Computed values

## hydroxylated monoclinic (1̄11) HfO₂ with surface densities of 2.3 × 10¹⁴ cm⁻² terminal OH, 2.3 × 10¹⁴ cm⁻² bridging OH and 2.3 × 10¹⁴ cm⁻² H₂O, surface O atom (bonded to H and 3 Hf; 1.6 Å below the adsorbate-free surface's top heavy atom) beside reacted NF3 (split into FNO (with O from the slab, with no bond to the surface) and 2 × F (on Hf)), adsorbed at an areal density of 0.76/nm²
r2SCAN ΔSCF on r2SCAN+rVV10 geometries results
remark: its lab check passed, but had no case like this; other products may be lower
core-level O 1s binding energy (from the vacuum level of the adsorbate-free surface, calibrated to one measured line): 536.67 eV
core-level O 1s binding-energy shift (relative to the substrate's own line): 1.93 eV
initial-state part of the O 1s shift (relative to the substrate's own line): 0.95 eV
final-state (screening) part of the O 1s shift (relative to the substrate's own line): 0.98 eV